{"compound": "Au4InBi", "space_group": "R3", "method": "DFT (r2SCAN)", "formation energy per atom [eV atom⁻¹]": -0.04}
{"compound": "CdSiN2", "space_group": "P-6m2, no. 187", "method": "SevenNet-l3i5 (machine-learned potential)", "remark": "doubtful: it includes the strain energy of another functional's geometry", "formation energy per atom [eV atom⁻¹]": 0.97}
{"compound": "AlFe3H", "space_group": "Pm-3m, no. 221", "method": "DFT (PBEsol)", "formation energy per atom [eV atom⁻¹]": -0.21}
{"compound": "ReMoTe4", "space_group": "P-6m2, no. 187", "method": "DFT (LDA)", "remark": "doubtful: it includes the strain energy of another functional's geometry", "formation energy per atom [eV atom⁻¹]": 0.01}